CHGNet 0.3.0 (machine-learned potential) predicts that MoSi2-type AlAu2 (remark: doubtful: it relaxed to a cell whose proportions differ from the given one's by over 8%) has a bulk modulus K of 108 GPa.